Calculated properties

Formula	Symmetry	Theory	Volume per atom [Å³/atom]
Mg₂Zn₂TeSe₃	Fmm2	DFT (PBE)	26.8
Cs₂NaSbCl₆ double perovskite	-	optB88-vdW	31.3